DFT results

C$_{6}$H$_{6}$Li$_{2}$O$_{6}$ (space group C2/m, no. 12) was studied in r2SCAN+rVV10, where its effective mass of electrons equals 4.60 m0.
Within r2SCAN meta-GGA, PtPm$_{2}$BaO$_{5}$ (space group P4/mbm, no. 127) is found to have an effective mass of electrons of 0.77 m0.